{"formula": "chalcopyrite CuAlS₂", "sg": "#122", "xc": "AMSET without the carriers' screening of phonons (r2SCAN's bands fitted to HSE06's, with spin-orbit coupling)", "fraction of hole scattering due to polar phonons in the pure crystal at 600 K [%]": 98, "p-type power factor anisotropy at 600 K (AMSET, best-axis peak over worst-axis value at the same doping)": 1.1, "maximum p-type power factor along the best axis at 600 K from AMSET [μW/(cm K²)]": 17.3, "p-type conductivity at p = 10¹⁹ cm⁻³ and 600 K (AMSET) [S/cm]": 10, "hole drift mobility μ computed using AMSET at a carrier density of 10¹⁹ cm⁻³ and 600 K [cm²/Vs]": 6}
{"formula": "NaSb", "sg": "#14", "xc": "AMSET without the carriers' screening of phonons (r2SCAN's bands fitted to HSE06's, with spin-orbit coupling)", "fraction of hole scattering due to polar phonons in the pure crystal at 600 K [%]": 95, "p-type power factor anisotropy at 600 K (AMSET, best-axis peak over worst-axis value at the same doping)": 3.9, "maximum p-type power factor along the best axis at 600 K from AMSET [μW/(cm K²)]": 16.7, "p-type conductivity at p = 10¹⁹ cm⁻³ and 600 K (AMSET) [S/cm]": 13, "hole drift mobility μ computed using AMSET at a carrier density of 10¹⁹ cm⁻³ and 600 K [cm²/Vs]": 8}
{"formula": "Al₂Si₂O₇", "sg": "#15", "xc": "AMSET without the carriers' screening of phonons (r2SCAN's bands fitted to HSE06's, with spin-orbit coupling)", "fraction of hole scattering due to polar phonons in the pure crystal at 600 K [%]": 96, "p-type power factor anisotropy at 600 K (AMSET, best-axis peak over worst-axis value at the same doping)": 1.5, "maximum p-type power factor along the best axis at 600 K from AMSET [μW/(cm K²)]": 1.9, "p-type conductivity at p = 10¹⁹ cm⁻³ and 600 K (AMSET) [S/cm]": 1, "hole drift mobility μ computed using AMSET at a carrier density of 10¹⁹ cm⁻³ and 600 K [cm²/Vs]": 1}
{"formula": "Y₂Se₂S", "sg": "#71", "xc": "AMSET without the carriers' screening of phonons (r2SCAN's bands fitted to HSE06's, with spin-orbit coupling)", "fraction of hole scattering due to polar phonons in the pure crystal at 600 K [%]": 99, "p-type power factor anisotropy at 600 K (AMSET, best-axis peak over worst-axis value at the same doping)": 2.8, "maximum p-type power factor along the best axis at 600 K from AMSET [μW/(cm K²)]": 3.9, "p-type conductivity at p = 10¹⁹ cm⁻³ and 600 K (AMSET) [S/cm]": 18, "hole drift mobility μ computed using AMSET at a carrier density of 10¹⁹ cm⁻³ and 600 K [cm²/Vs]": 11}